Simulation summary

At the r²SCAN level, monoclinic Cu3Ag in #12 shows a mean ε2 over 800–2500 nm (interband only, no Drude term) of 2.5.

At the r2SCAN+rVV10 level, monoclinic NdYBr3 in #12 shows a formation energy per atom of -1.78 eV/atom.

At the r2SCAN+U level, orthorhombic WPO5 in #19 shows a theoretical band gap of 1.02 eV.

At the r²SCAN level, orthorhombic MnFeAl2 in #65 shows an intensity reflection coefficient at 450 nm of 51 %, an intensity reflection coefficient at 550 nm of 53 %, an intensity reflection coefficient at 633 nm of 52 % and an intensity reflection coefficient at 650 nm of 52 %.

At the r²SCAN level, orthorhombic Sr4Cu3In in #25 shows an intensity reflection coefficient at 450 nm of 47 %, an intensity reflection coefficient at 550 nm of 63 %, an intensity reflection coefficient at 633 nm of 64 % and an intensity reflection coefficient at 650 nm of 65 %.

At the r²SCAN level, cubic NbVMoFe in #216 shows a free-carrier plasma energy without interband screening of 4.91 eV, a lowest bulk plasmon energy of 10.40 eV, a plasmonic figure of merit −ε′/ε″ at 633 nm of 0.01, a fraction of incident sunlight absorbed by an opaque specimen of 36 %, a visible light transmission (VLT) through a 10 nm film of 15 % and a mean ε2 over 800–2500 nm (interband only, no Drude term) of 54.

According to r²SCAN, Re3As7 in Im-3m has a nearest-neighbour As–As distance of 2.56 Å and a minimum Re–As interatomic distance of 2.57 Å.

At the r²SCAN level, orthorhombic Sr3Al11 in #71 shows a λ_dip (reflectance) of 670 nm and a R at the reflectance dip of 61 %.

According to r²SCAN, LaPdGaAl2 in Imm2 has an imaginary part of the interband dielectric function at 3 eV of 13 and an imaginary part of the interband dielectric function at 5 eV of 8.6.

According to r²SCAN, Ca2Cu3Ga4Al in P-4m2 has a theoretical band gap of 0.00 eV.

According to r2SCAN+rVV10, cubic Ag3NbTe4 in #215 has a ratio of bulk to shear moduli (K/G) of 2.08, a longitudinal wave speed cL of 2.52 km/s, a S-wave velocity VS of 1.36 km/s, an average acoustic velocity of 1.52 km/s, a Debye characteristic temperature of 143 K and a minimum lattice contribution to the thermal conductivity of 0.29 W/m·K.

At the r²SCAN level, monoclinic Tb2OS2 in #14 shows a me* (DOS) of 4.6 m0, a CB effective density of states at 300 K of 2.4e+20 cm^-3, a CB1–CB2 separation of 0.00 eV, an effective mass of a hole (m*h) of 1.1 m0, a valence band DOS mass of 1.3 m0 and a hole effective density of states (Nv) at 300 K of 3.9e+19 cm^-3.

At the r2SCAN+rVV10 level, monoclinic Ba8AgN2 in #12 (remark: metallic, and in good metals electrons carry most of the heat) shows a ratio of bulk to shear moduli (K/G) of 2.32, a longitudinal wave speed cL of 1.80 km/s, a S-wave velocity VS of 0.94 km/s, an average acoustic velocity of 1.06 km/s, a Debye characteristic temperature of 84 K and a minimum lattice contribution to the thermal conductivity of 0.15 W/m·K.

At the r²SCAN level, Nb5ZnSn3 in P63/mcm shows an ε1 at 633 nm of 1.1 and an imaginary permittivity ε″ at 633 nm of 18.

At the r2SCAN+U+rVV10 shifted to the HSE06 gap level, monoclinic SrAgFe2Cl8 in #12 shows a refractive index in the long-wavelength limit of 1.87, an optical dielectric constant of 3.49, a RI at 589 nm of 1.87, a long-wavelength refractive-index anisotropy of 0.052, a birefringence (λ = 589 nm) of 0.672 and an energy at which direct absorption first reaches 1 per micrometre of 1.80 eV.

At the r2SCAN+rVV10 level, rhombohedral BaZrAs2 in #160 shows a Ba-5d N(EF) per eV per Ba atom of 0.15, a Zr-4d N(EF) per eV per Zr atom of 0.20, an As-4s N(EF) per eV per As atom of 0.001 and an As-4p N(EF) per eV per As atom of 0.15.

At the r²SCAN level, LiFeN in Pnma shows a Curie–Weiss θ of -1600 K.

At the r²SCAN level, orthorhombic Au8Ga3 in #65 shows a plasma frequency of 6.69 eV, a root-mean-square Fermi velocity of 10.3 ×10⁵ m/s, a ρ0 × λ of 12.1 ×10⁻¹⁶ Ω m², a plasma frequency along the direction where it is lowest of 6.41 eV, a maximum Drude plasma frequency of 6.99 eV and a figure of merit ρλ along the optimal transport axis of 11.4 ×10⁻¹⁶ Ω m².

At the r2SCAN+U+rVV10 level, triclinic RbHg2MnBr8 in #2 shows a magnetic moment of 0.33 μB/atom.

According to r²SCAN, tetragonal MgZrPt4Zn2 in #123 (remark: elastically unstable) has a stiffness matrix element C11 of 273 GPa, a stiffness matrix element C12 of 98.5 GPa, a stiffness matrix element C13 of 128 GPa, a stiffness matrix element C33 of 311 GPa, a stiffness matrix element C44 of 62.1 GPa and a stiffness matrix element C66 of -2.5 GPa.

According to r2SCAN+rVV10, RbK3Na2Bi2 in P3m1 has an energy above the convex hull of 5 meV per atom, an E_coh of 1.89 eV/atom, a calculated density of 3.49 g cm⁻³ and an E_form (SOC) of -0.511 eV/atom.

At the r²SCAN level, ScMgRh4 in F-43m shows a nearest-neighbour Rh–Rh distance of 2.56 Å, a minimum Mg–Rh interatomic distance of 3.01 Å and a minimum Sc–Rh interatomic distance of 3.01 Å.

According to HSE, monoclinic Fr2(NH3)H2 in #8 has a theoretical band gap of 3.57 eV.

According to r²SCAN, orthorhombic Ba2Ga5Ge in #63 has a Ba 5p electron count per atom (filled states) of 5.9, a DOS-weighted average of E − EF over occupied Ba 5p states of -13.62 eV, a Ga 4s electron count per atom (filled states) of 1.2, a DOS-weighted average of E − EF over occupied Ga 4s states of -6.39 eV, a Ga 4p electron count per atom (filled states) of 2.3 and a DOS-weighted average of E − EF over occupied Ga 4p states of -3.05 eV.